DFT results

| crystal | symmetry | expt. | method | result |
|---|---|---|---|---|
| Ti6Ga2Al | P-62m | - | r2SCAN | maximum spin moment within an atomic sphere 0.71 Bohr magnetons |
| La6Co2Zn | Immm, No. 71 | - | r2SCAN | maximum spin moment within an atomic sphere 0.33 Bohr magnetons |
| AgMn5Br12 | C2/m | - | r2SCAN+U+rVV10 | maximum spin moment within an atomic sphere 4.55 Bohr magnetons |
| Ag3FePd3O8 | C2/m, No. 12 | - | r2SCAN+U | maximum spin moment within an atomic sphere 3.96 Bohr magnetons |
| FeP3O11 | C2/c, No. 15 | - | r2SCAN+U | maximum spin moment within an atomic sphere 4.10 Bohr magnetons; avg. spin splitting (VBM − 1 eV to VBM) 0.025 eV; avg. spin splitting (CBM to CBM + 1 eV) 0.011 eV; E(best non-AM order) − E(best AM order) 3.1 meV per magnetic atom |
| VCr | Imma, No. 74 | - | r2SCAN | maximum spin moment within an atomic sphere 1.42 Bohr magnetons |
| MnPdPtZn | I-4m2, No. 119 | - | r2SCAN | maximum spin moment within an atomic sphere 4.05 Bohr magnetons |
| CoFe(PO4)F | Cc, No. 9 | - | r2SCAN+U | maximum spin moment within an atomic sphere 3.43 Bohr magnetons; avg. spin splitting (VBM − 1 eV to VBM) 0.003 eV; avg. spin splitting (CBM to CBM + 1 eV) 0.007 eV; E(best non-AM order) − E(best AM order) -0.2 meV per magnetic atom |
| LaMnGe2 | Cmcm, No. 63 | - | r2SCAN | maximum spin moment within an atomic sphere 3.71 Bohr magnetons |
| α-MnTe | P63/mmc | ordered moment = 5 μB (NiAs type, for Mn) | r2SCAN | maximum spin moment within an atomic sphere 4.38 Bohr magnetons; avg. spin splitting (VBM − 1 eV to VBM) 0.266 eV; avg. spin splitting (CBM to CBM + 1 eV) 0.042 eV; E(best non-AM order) − E(best AM order) 17 meV per magnetic atom |
| Mn4OF8 | Cc, No. 9 | - | r2SCAN+U | maximum spin moment within an atomic sphere 4.18 Bohr magnetons; E(best non-AM order) − E(best AM order) -3.9 meV per magnetic atom |
| YMn4B4 | P2/c | - | r2SCAN | maximum spin moment within an atomic sphere 2.16 Bohr magnetons; avg. spin splitting (VBM − 1 eV to VBM) 0.050 eV; avg. spin splitting (CBM to CBM + 1 eV) 0.059 eV; highest degree of spin polarisation of an electric current 32 % |
| MnPt3Ga | C2/c, No. 15 | - | r2SCAN | maximum spin moment within an atomic sphere 3.93 Bohr magnetons |
| Rb2Cu2CrTe4 | C2/m, No. 12 | - | r2SCAN+rVV10 | maximum spin moment within an atomic sphere 3.19 Bohr magnetons |
| TlCaMnBr5 | C2/c, No. 15 | - | r2SCAN+U+rVV10 | maximum spin moment within an atomic sphere 4.43 Bohr magnetons |
| Hf4FeCu | P4/mmm, No. 123 | - | r2SCAN | maximum spin moment within an atomic sphere 1.37 Bohr magnetons |
| RbAgRuBr6 | C2 | - | r2SCAN+rVV10 | maximum spin moment within an atomic sphere 1.28 Bohr magnetons |
| C14H8MnN8 | C2/c | - | r2SCAN+rVV10 | maximum spin moment within an atomic sphere 4.16 Bohr magnetons |
| FeSeBr7 | Pc, No. 7 | - | r2SCAN+U+rVV10 | maximum spin moment within an atomic sphere 3.88 Bohr magnetons; E(best non-AM order) − E(best AM order) -0.4 meV per magnetic atom |
| AgFeCl5 | C2/c, No. 15 | - | r2SCAN+U+rVV10 | maximum spin moment within an atomic sphere 3.85 Bohr magnetons; E(best non-AM order) − E(best AM order) -28 meV per magnetic atom |
| Y4CoAu | P-1 | - | r2SCAN | maximum spin moment within an atomic sphere 1.14 Bohr magnetons |
| MnZrS3 | P2_1/m, No. 11 | - | r2SCAN | maximum spin moment within an atomic sphere 4.22 Bohr magnetons |
| MoCo2Rh | Cmcm, No. 63 | - | r2SCAN | maximum spin moment within an atomic sphere 1.42 Bohr magnetons; E(best non-AM order) − E(best AM order) -137 meV per magnetic atom |
| MnNi3Ga | C2/c | - | r2SCAN | maximum spin moment within an atomic sphere 3.51 Bohr magnetons |